Simulation summary

r²SCAN+rVV10 gives the band of the antisymmetric deformation of CH3 bonded to C (mixed with the scissor of CH2 bonded to two C; 2 modes per cell) at the reacting site after the step O-H* + Si(nPr)Cl3 → O-Si(nPr)Cl2* + HCl on hydroxylated m-HfO2(-111) with 2.3 terminal and 2.3 bridging OH groups per nm² (1.3 nm² supercell) (remark: the product may have lower forms) a weight of the assigned motion in the band of 80 %.
RPBE//rev-vdW-DF2 predicts that (CH3)2NNH2* → N(CH3)2* + NH2* on CO-precovered Rh(111) (9.9 CO/nm²) (1.01 nm² surface supercell) (remark: the surface itself rearranges; the layer rearranges into a higher form than its reference, and a lower one may exist; the saddle is mainly another motion than the bond's breaking) has an E_TS(covered) − E_TS(clean), both relative to the gas phase of 2.24 eV.
r²SCAN+rVV10 predicts that a restructured form of adsorbate-free C54-TiSi2(001) after adsorbing 0.6 Br per nm² (surface unit cell of 1.57 nm²) (remark: a rebuilt layer, which a real surface needn't reach; from a provisional projection) has an avg. ICOHP of intact Ti–Si/Ti–Ti back bonds, before modification, surface Ti binding 1 added Br of -1.90 eV and an ICOHP averaged over the intact back bonds from surface Ti carrying 1 added Br to its Si and Ti neighbors, after modification of -1.89 eV.
ωB97X-D3(BJ) predicts that the pre-reactive complex for the protonolysis reaction NbF5 + CH3CH2OH → Nb(CH3CH2O)F4 + HF in the gas phase (total electron spin 0) has a r(H–F) for the bond made in the reaction of 2.36 Å and a MBO(H–F) for the bond formed during the reaction of 0.00.
optB88-vdW//rev-vdW-DF2 predicts that CH3N(CH3)CH2CHN(CH3)CH3* dissociation to CH3N(CH3)CH2CH* and N(CH3)2* on the mixed Ni/Si termination of NiSi(010) (b < a < c setting) (remark: the same calculation in rev-vdW-DF2 missed its lab check) has a barrier height from the adsorbed reactant to the transition state of 0.69 eV.
transition-state theory with Eckart tunneling on PW6B95-D3(BJ)//ωB97X-D3(BJ) predicts that the gas-phase ligand exchange Cu(P(CH3)3)(acac) + Zn(C2H5)2 → Cu(P(CH3)3)(C2H5) + Zn(C2H5)(acac) (acac: acetylacetonate) (remark: not checked against measurements; a lower saddle may exist; overstated, as the saddle lies below the reactants; another path may be far faster) has a log₁₀[k_∞(100 °C)/(cm³ molec⁻¹ s⁻¹)] of -13.5, a log₁₀[k_∞(200 °C)/(cm³ molec⁻¹ s⁻¹)] of -14.3, a log₁₀[k_∞(300 °C)/(cm³ molec⁻¹ s⁻¹)] of -14.7 and a log₁₀[k_∞(400 °C)/(cm³ molec⁻¹ s⁻¹)] of -15.0.
HSE06 predicts that O_i near the interfaces of HfO2 with a SiO2 interlayer on Si(110) (1.6 Å into the amorphous HfO2 from interface 3, the second interface of SiO2 with HfO2, bonded to 2 Hf + 1 O at charge 0, bonded to 3 Hf at charge -2) (remark: one site in one model; the defect moves or rebonds away from this site; its depth differs with its charge; this method missed its lab check) has an effective correlation energy U (negative for negative-U behavior), charge state -1 of -1.11 eV.
r²SCAN+rVV10 predicts that one He atom on free-standing monolayer h-BN with a triangular 16-atom hole (ten B and six N) whose 12 rim atoms are replaced by O (the relaxed defect's two sides differ, and one is called the upper, in its physisorption well on the upper side) has a calculated Γ–Γ electronic gap with 112 membrane atoms per supercell of 5.56 eV.
r²SCAN with semicore states predicts that an O atom (bonded to 2 Ga and 1 Zn at 1.81 to 1.92 Å) in amorphous Ga-Zn-O with Ga:Zn = 1:1 (defect-free, melt-quenched sample 8) (remark: such values missed their lab check; a learned potential made the glass) has a ¹⁷O quadrupole coupling constant (C_Q) of 5.33 MHz.
r2SCAN gives Au incorporated on the Hf sublattice in hafnon (HfSiO4) a d_min(Au–O), q = +3 of 1.98 Å, an off-center displacement of Au (charge state +3) of 0.43 Å, a d_min(Au–O), q = +1 of 2.02 Å, an off-center displacement of Au (charge state +1) of 0.41 Å, a d_min(Au–O), q = 0 of 2.02 Å and an off-center displacement of Au (charge state 0) of 0.33 Å.
r²SCAN+rVV10//rev-vdW-DF2 gives the surface reaction AlI3* → AlI2* + I* on aluminum-terminated Al3Ti(110) precovered with 3.6 N(CH3)2/nm² (1.4 nm² surface supercell) (remark: the same calculation in rev-vdW-DF2 missed its lab check on clean surfaces' barriers; the layer rearranges into a higher form than its reference, and a lower one may exist; the barrier may be too high, as the path starts above the reactants' lowest state; the saddle has no imaginary mode on a rigid slab) a barrier height from the adsorbed reactant to the transition state of 1.16 eV.
ωB97X-D3(BJ) gives the reactant complex of the gas-phase protolysis Ir(CH2CHCHCH2)Cp + HCl → Ir(CH2CHCHCH2)Cl + CpH (total electron spin 0) a r(H–C) for the bond made in the reaction of 2.72 Å and a MBO(H–C) for the bond formed during the reaction of 0.00.
r2SCAN predicts that boron trapped by the aluminum vacancy in Al3Ni2 in P-3m1 (most stable of the nonequivalent Al vacancy sites) (remark: not checked against measurements; the lowest interstitial has a host atom off its site, which may take a high barrier to reach; in the undisturbed crystal it would dissolve less, bind to vacancies more strongly and perhaps move faster) has a log10 of the vacancy-to-host-atom ratio at which half of the boron is trapped at 100 °C of -38.4, a log10 of the vacancy-to-host-atom ratio at which half of the boron is trapped at 400 °C of -21.3 and a log10 of the vacancy-to-host-atom ratio at which half of the boron is trapped at 800 °C of -13.3.
RPBE//r²SCAN+rVV10 gives the etch step *TaBr2 + *Br → TaBr3(g) (the Ta is an adatom, and takes Br from the terrace) on Ta(110) with 3.3 Br per nm² on its terrace (1.23 nm² cell) (remark: not checked against measurements; other bonds change too) a surface reaction energy before product desorption of 0.87 eV.
r²SCAN on HSE06 geometries gives the N–F complex (N_{O}–F_{O}) in zircon (ZrSiO4) (charge -1, spin 1/2, about Cs symmetry, nucleus: O with 1 Si at 1.61 Å and 2 Zr at 2.19 to 2.21 Å, 2.21 Å from the atom with the most spin, mean of 2 alike) (remark: this charge is never the stable one) a spin density integrated over the atom's Voronoi cell of 0.034 electrons.
finite-field PBEsol gives those unreacted O-H bonds that were held in place (2 per cell) around the step O-SiH2(NEt2)* + H2O → O-SiH2(OH)* + HNEt2 (earlier: SiH2(NEt2)2 binds at O-H and loses NEt2 as HNEt2) on a-InGaZnO4 surface at a coverage of 6.9 OH/nm² (1.2 nm² supercell) (remark: not checked against measurements; one small patch, and a learned potential made the glass; the product may have lower forms; each bond is taken as a local mode) a total IR intensity of their stretching modes after the reaction step (electric field normal to the surface) of 23 km/mol.